DFT results

MnO4V (space group #14); PBE; lattice constant a: 5.360 Å; lattice constant b: 4.539 Å; lattice constant c: 5.396 Å; density: 4.743 g/cm³; mean distance to the nearest neighbour: 1.895 Å; β of the conventional cell: 115.0 °
rock-salt RbBr (space group Fm-3m), S substituting for Br, 6.25% S; r²SCAN; lattice constant a: 6.920 Å; mean distance from the doped site to its 6 nearest neighbours: 3.440 Å; change in volume per atom: -0.296 %